First-principles data

Si2H6/MoSi2(10-11) (hexagonal phase, Si termination) by r2SCAN+rVV10//rev-vdW-DF2 (remark: the same calculation in rev-vdW-DF2 missed its lab check) => Ead (negative = bound) -0.36 eV, E_form using SiH4 gas and H2 gas as references -0.24 eV
bixbyite indium sesquioxide (space group Ia-3), defect pair of oxygen-site carbon and oxygen-site carbon, charge +4, C1 symmetry by PBEsol at r2SCAN's lattice (remark: further local modes may be missing) => average interatomic distance between the defect's C nearest to O and its 2 neighbouring O atoms 1.338 Å, C-C bond distance at the defect site 1.388 Å